formula; symmetry; system; functional; remark; distance from Na to Si (the nearest Si among the neighbors of Na and of its starting site) [Å]; distance from Na to Si (the 2nd to 3rd nearest Si among the neighbors of Na and of its starting site) [Å]; distance from Na to C (the 2 nearest C among the neighbors of Na and of its starting site) [Å]; distance from Na to C (the 3rd to 4th nearest C among the neighbors of Na and of its starting site) [Å]; distance from Na to Si (the 4th nearest Si among the neighbors of Na and of its starting site) [Å]
4H-SiC; P63mc; Na on C's site, 4H polytype, hexagonal (h) C site, charge +2, 1 unpaired electron, Na relaxed off the site, like an interstitial beside a vacancy; DFT-PBEsol; from a small supercell, whose images affect the defect strongly; 2.29; 2.40; 2.42; 2.44; 2.99